First-principles data

Formula	Symmetry	System	Theory	Result	observed
LiCuZnSiS4	P-421m	-	DFT (r2SCAN)	density 3.26 g/cm³; energy above competing phases 21 meV/atom; cohesive energy 3.84 eV/atom	-
tetragonal MgCoN	P42/mmc, no. 131	-	DFT (r2SCAN)	density 4.43 g/cm³; energy above competing phases 188 meV/atom; cohesive energy 4.07 eV/atom; states at Fermi level 0.23 per eV per atom	-
orthorhombic CsHf4Si6Te2	Cmmm, no. 65	-	r2SCAN+rVV10	density 7.90 g/cm³; energy above competing phases 42 meV/atom; cohesive energy 5.47 eV/atom; states at Fermi level 0.24 per eV per atom	-
tetragonal SiC3	I-42d, no. 122	-	DFT (r2SCAN)	density 3.37 g/cm³; energy above competing phases 491 meV/atom; cohesive energy 6.54 eV/atom	-
rhombohedral YBi(BO3)2	R-3, no. 148	-	DFT (r2SCAN)	density 5.54 g/cm³; energy above competing phases 23 meV/atom; cohesive energy 6.24 eV/atom	-
rhombohedral MgTi3O6	R3, no. 146	spin-restricted	DFT (r2SCAN)	density 4.28 g/cm³; cohesive energy 6.45 eV/atom; states at Fermi level 0.542 per eV per atom	-
GdSn23O47F	Amm2	-	DFT (r2SCAN)	density 6.89 g/cm³; energy above competing phases 30 meV/atom; cohesive energy 4.90 eV/atom	-
trigonal PbCdTeO6	P-31c, no. 163	-	DFT (r2SCAN)	density 7.84 g/cm³; energy above competing phases 82 meV/atom; cohesive energy 3.63 eV/atom	-
monoclinic Y3RuSi3	C2/m, no. 12	-	DFT (r2SCAN)	density 5.28 g/cm³; energy above competing phases -1 meV/atom; cohesive energy 5.58 eV/atom; states at Fermi level 0.50 per eV per atom	-
rhombohedral KNaTa2O6	R3, no. 146	-	DFT (r2SCAN)	density 6.91 g/cm³; energy above competing phases 14 meV/atom; cohesive energy 6.39 eV/atom	-
wurtz-stannite Li2CdSiS4	-	-	r2SCAN+rVV10	density 2.88 g/cm³; energy above competing phases -31 meV/atom; cohesive energy 3.84 eV/atom	density = 2.88 g/cm³ (orthorhombic, X-ray density)
orthorhombic BaCu2TiS4	P2221, no. 17	-	r2SCAN+rVV10	density 3.90 g/cm³; energy above competing phases 15 meV/atom; cohesive energy 4.82 eV/atom	-